First-principles data

amorphous Ga-Zn mixed oxide with a molar Ga-to-Zn ratio of 1:5, Zn atom (bonded to 4 O at 1.91 to 2.05 Å) (the lower in coupling of 2 such), pristine, quenched model 2 by r2SCAN with semicore states (remark: such values missed their lab check; a learned potential made the glass) → quadrupole coupling C_Q of ⁶⁷Zn -20.3 MHz
amorphous InGaZnO4 with 6.9 OH/nm², reaction O-H* + HfCl4 → O-HfCl3* + HCl at a full inhibitor layer of aniline (bound by aniline + OH* → C6H6N* + H2O; 4.3 per nm²), 1.16 nm² supercell, gas pressure 10 Pa by transition-state theory on optB88-vdW//r2SCAN+rVV10 (remark: not checked against measurements; from a constrained structure, not a true saddle; one patch of a glass that a learned potential made; the slab has a lower form; the top may be a constrained point on the way into the layer; with estimated vibrations) → log10 of the net rate per site in s⁻¹, ignoring competing reactions (150 °C) -12.0, log10 of the net rate per site in s⁻¹, ignoring competing reactions (250 °C) -10.1, log10 of the net rate per site in s⁻¹, ignoring competing reactions (350 °C) -8.8
Σ43 (335)[1-10] symmetric tilt grain boundary in rock-salt TaC by PBEsol (remark: not checked against measurements) → work of separation 5.40 J/m²
reaction Ru(dmbd)(CO)3* → Ru(CH3C(CH)C(CH2)CH3)(CO)3* + H* on Ru/Si-terminated CsCl-type RuSi(110), dmbd: 2,3-dimethylbutadiene by RPBE//rev-vdW-DF2 (remark: the barrier may be too low, as DFT didn't follow the whole path; the reactant is unbound in this method, so this means little) → activation barrier from the adsorbed reactant 1.32 eV
gas-phase reaction Sb(OiPr)3 → Sb(OiPr)2 + OiPr by a collision-limit estimate on PBE0-D3(BJ) (remark: not checked against measurements) → log10 of an upper bound on the high-pressure rate constant in s⁻¹ (200 °C) -13.9, log10 of an upper bound on the high-pressure rate constant in s⁻¹ (300 °C) -8.0, log10 of an upper bound on the high-pressure rate constant in s⁻¹ (400 °C) -3.8
N substituting for one Si atom in the top layer of the Co/Si-terminated CoSi(100) surface, N displaced from the lattice site after relaxation by rev-vdW-DF2 → height of N above the clean surface's top atoms 0.34 Å, displacement of N from the lattice site 0.96 Å, distance from N to the nearest Co 1.81 Å, Bader charge of N -0.81 e, largest displacement of a host atom 0.54 Å
aqueous cleavage of the Al-O bond of Al(OH)2(H2O)-OSi(OH)3 (a cluster model of a silicate of Al) by water, hydrolysis in pure H₂O, 3 explicit waters in addition to the reactants by DLPNO-CCSD(T)/CBS//B3LYP-D4 plus ωB97M-V/SMD solvation (remark: this method missed its lab check; the metal has fewer neighbors than in many solids, so may react far more easily than its film; the metal may hold too few waters; ωB97M-V's barriers on metals are below measured ones; forms with a further bridge, which can be much lower, were left out) → Gibbs energy barrier at 25 °C (largest rise from the reactants or any minimum reached first) 43.8 kJ/mol, log10 of the Eyring rate per bond in s⁻¹ (25 °C, in pure water) 5.1
reaction Ir(EtCp)(cod)* → Ir(cyclo[C(CHCH3)CHCHCHCH])(cod)* + H* on Al/Ir-terminated IrAl(110), cod: 1,5-cyclooctadiene by r2SCAN+rVV10//rev-vdW-DF2 (remark: this method puts whole depositions too far uphill) → reaction energy (each species adsorbed separately) -1.74 eV
initially bare Ir(111), after adsorbing 1.3 F per nm², reaction HF(g) → F(surface) + 1/2 H2(g), 0.76 nm² cell by RPBE//r2SCAN+rVV10 (remark: r2SCAN+rVV10 missed its lab check) → mean reaction energy (from zero up to this coverage) 0.50 eV
low quartz (SiO2), Si-site Cu (Cu_Si), charge +1, spin 2, about C2 symmetry, nucleus: O with 2 Si at 1.59 to 1.63 Å, 4.22 Å from the atom with the most spin, mean of 2 alike by HSE06 (remark: a lower, rearranged state exists) → isotropic ¹⁷O hyperfine coupling a -2.13 MHz, axial ¹⁷O hyperfine coupling b (A∥ = a + 2b) -1.86 MHz, quadrupole coupling eQVzz/h of ¹⁷O -5.09 MHz, field-gradient asymmetry η 0.23, net spin on the atom (in its Voronoi cell) 0.037 electrons, net s spin on the atom (in its PAW sphere) 0.001 electrons
4H-SiC, C-site N paired with interstitial F (N_C–F_i), 4H polytype, charge +1, spin 1/2, on the quasi-cubic site of C, about Cs symmetry, nucleus: C with 4 Si at 1.87 to 1.89 Å, 4.31 Å from the atom with the most spin by DD-PBE0 on HSE06 geometries (remark: this charge is never the stable one) → isotropic ¹³C hyperfine coupling a 4.07 MHz, axial ¹³C hyperfine coupling b (A∥ = a + 2b) 0.45 MHz, net spin on the atom (in its Voronoi cell) 0.003 electrons
RuCpEt(CO)2 adsorbed on bare TiN(100), adsorbed without dissociation, 0.86/nm² by r2SCAN+rVV10 → shortest bond from adsorbate C to surface Ti 2.24 Å, shortest bond from adsorbate O to surface Ti 2.13 Å, largest change in C-O bond length on adsorption 0.079 Å, largest change in Ru-C bond length on adsorption 0.032 Å, largest change in C-C bond length on adsorption -0.013 Å
CH(CH2CH3)CH2CH2CH2CH2CH2 ring adsorbed on Mo(321) by optB88-vdW//rev-vdW-DF2 (remark: the same calculation in rev-vdW-DF2 missed its lab check on binding energies) → harmonic free energy of adsorption at 10 Pa (200 °C) 0.24 eV, harmonic free energy of adsorption at 10 Pa (300 °C) 0.51 eV, harmonic free energy of adsorption at 10 Pa (400 °C) 0.77 eV
MoH adsorbate on the silicon-terminated (112) face of tetragonal-phase MoSi2 by rev-vdW-DF2 → net Bader charge on the adsorbate -0.37 e, work function change on adsorption (one adsorbate per 1.24 nm²) -0.13 eV, highest harmonic wavenumber of the adsorbate 1335 cm-1
fluorinated anatase TiO2(101), with 10.3 F per nm², reaction Ti(hfac)4* → Ti vacancy + Ti(hfac)4(g) at a top Ti atom (originally bonded to 4 O and 2 F), 1.16 nm² cell by RPBE//r2SCAN+rVV10 (remark: not checked against measurements; crowded by its periodic images) → desorption energy of the etch product -2.94 eV
Mo2C [Pbcn], neutral C vacancy, removed C referred to the pure element by r2SCAN+rVV10 on rescaled r2SCAN geometries (remark: not checked against measurements) → defect formation energy 1.03 eV
gas-phase EI fragmentation CH2Br + e⁻ → [CHBr]⁺ + H + 2e⁻ by ωB97M-V//ωB97X-D3(BJ) (remark: not checked against measurements) → thermochemical threshold energy at 0 K 13.33 eV
zinc-blende GaP [F-43m], vacancy of Ga, charge -1, spin 1, about C3v symmetry, nucleus: Ga with 4 P at 2.34 to 2.37 Å, 2.34 Å from the atom with the most spin, mean of 3 alike by PBEsol on HSE06 geometries (remark: the isotropic part lacks core polarization) → isotropic ⁶⁹Ga hyperfine coupling a -12.1 MHz, axial ⁶⁹Ga hyperfine coupling b (A∥ = a + 2b) 0.83 MHz
the third transition state in the aqueous oxidation of the Ga-As bond of Ga(OH)2(H2O)-AsH2 (a cluster model of GaAs) by H2O2, 4 further explicit waters, etchant at 1 mol/L, multistep oxidation; at this point: Ga-O forms and Ga-As breaks by B3LYP-D4/C-PCM → Ga-As distance (bond to the leaving group) 2.565 Å, magnitude of the imaginary frequency 82 cm-1, Ga-O distance (forming bond) 2.941 Å, angle between the forming bond and the bond to the leaving group 178 degrees
the reaction Si3H8* → SiH3SiH2SiH2* + H* on Si-terminated C49-TiSi2(021) (axes a < c < b) by harmonic transition-state theory on r2SCAN+rVV10//rev-vdW-DF2 (remark: the same calculation in rev-vdW-DF2 missed its lab check on barriers; the barrier may be too low, as DFT didn't follow the whole path) → log10 of the backward rate constant in s⁻¹ (300 °C, per site at unit coverages) 4.7, log10 of the reaction probability per collision from the gas (300 °C) 0.0
rocksalt MgO with 4 Mg replaced by Be in a supercell of 16 formula units, (001)-oriented film epitaxially constrained to the TiN lattice, one special quasirandom structure, space group P1 by LDA (remark: not checked against measurements) → strain energy relative to the stress-free cell 4.3 meV per formula unit, mean in-plane stress (positive if tensile) 3.1 GPa, imposed biaxial strain (positive if tensile) 1.23 %
Si–O bond scission by water in the aqueous phase for silicon oxynitride modeled as the Si(NH2)3-OSiH3 cluster, microsolvated by 3 additional waters, in pure water, associative channel by r2SCAN-D4/SMD//B3LYP-D4 (remark: this method missed its lab check; probably overstates the barrier, as another protonated group would leave first) → Gibbs energy barrier at 25 °C (largest rise from the reactants or any minimum reached first, even off the path) 73.3 kJ/mol, log10 of the Eyring rate per bond in s⁻¹ (25 °C, in pure water) -0.1
gas-phase reaction WF6 + Si(NH2)4 → W(NHSi(NH2)3)F5 + HF, second reactant: a molecular model of an amino group; surface modeled: silicon nitride by PBE0-D3(BJ)//ωB97X-D3(BJ) (remark: not checked against measurements; another of the model's groups binds in the highest saddle, which may lie too low) → activation enthalpy at 298 K (from separated reactants, singlet path) 55.3 kJ/mol
neutral F atom interacting with a neutral Au atom in vacuum, lowest state found, impact parameter b = 0, vs. E_cm by scalar-relativistic ωB97M-V (remark: not checked against measurements) → distance of closest approach (at 1 eV) 1.516 Å, distance of closest approach (at 3 eV) 1.457 Å, distance of closest approach (at 10 eV) 1.331 Å, distance of closest approach (at 30 eV) 1.162 Å, distance of closest approach (at 100 eV) 0.936 Å, distance of closest approach (at 300 eV) 0.720 Å